Computed values

compound, symmetry, case, method, remark, result, measured
RbIO3, R3c, -, DFT (r2SCAN), -, highest zone-centre vibration of the computed cell 794.4 cm⁻¹, -
K4SSe, P4/mmm, -, DFT (r2SCAN), -, energy of formation -1.28 eV per atom, -
ferroelectric NaNO2, -, pressurized to 2.5 GPa, PET-OMat-S (machine-learned potential), -, lowest optical phonon at the zone centre (negative if imaginary) 142.4 cm⁻¹, -
sodium manganese tin sulfide Na2MnSnS4, I-4, -, evGW@r2SCAN, -, calculated band gap 3.45 eV, "NaSn0.5Mn0.5S2 (alloy, trigonal, R-3m): band gap = 0.7 eV"
V6AlGe, Pm-3, -, r2SCAN+SOC, -, "density of states within about 0.2 eV of the Fermi level 1.198 states/eV per atom; largest spin moment on one atom 0.348 μB; largest orbital moment on one atom, in size 0.006 μB", -
NiPt2Te6, R-3, -, DFT (PBEsol), -, density of states within about 0.4 eV of the Fermi level 0.456 states/eV per atom; shear modulus (Hill average) 35.23 GPa; Young's modulus (Hill average) 89.64 GPa; highest zone-centre vibration of the computed cell 212.8 cm⁻¹; energy of mixing from PtTe2 and NiTe2 in the P-3m1 structure 6.487 meV/atom; Poisson's ratio (Hill average) 0.272, -
calcium iridium oxide CaIr2O6, P-31m, -, DFT (r2SCAN), doubtful, lowest optical phonon at the zone centre (negative if imaginary) -224.5 cm⁻¹, -
CaPd2SiAs, I4mm, -, DFT (r2SCAN), -, "resistivity times mean free path, ρλ (along c) 10.06 10⁻¹⁶ Ω m²", -
copper aluminum bromide CuAlBr4, I-4, -, DFT (r2SCAN), -, static permittivity 4.7, -
LaZn intermetallic, Pm-3m, -, DFT (LDA), -, bulk modulus 58 GPa, -
stannite-type Cu2HgSiTe4, -, -, DFT (LDA), -, lowest optical phonon at the zone centre (negative if imaginary) 37.59 cm⁻¹, -
sodium calcium hafnium telluride Na2CaHfTe4, P2/m, pressurized to 6 GPa, TASK, -, calculated smallest direct gap 0.718 eV, -